formula, space group, method, result
tetragonal cadmium silicon diphosphide(102) slab, I-42d, r²SCAN+rVV10, surface energy 0.97 J/m²
cubic BaPbAlSbO6, F-43m, DD-r²SCANH with spin-orbit coupling, excess of the least direct gap over the band gap by DD-r2SCANH 0.26 eV